bare W(110) versus amorphous Si3N4 with 4.3 NH2 and 4.3 NH per nm², initial uptake of tetrakis(dimethylamido)hafnium after the inhibitor trimethoxy(propyl)silane (100 Pa; a layer with a one-molecule gap in each cell wherever it stays), precursor at 10 Pa
functional: transition-state theory on rev-vdW-DF2//r2SCAN+rVV10 (no better than guessing on published processes)
remark: this method missed its lab check on sticking probabilities; first steps on ideal surfaces, not a film's selectivity; one patch of a glass that a learned potential made; the slab has a lower form; this approach missed its lab check on selectivity
log10 of the uptake rate on W(110) over that on Si3N4 (150 °C): 3.5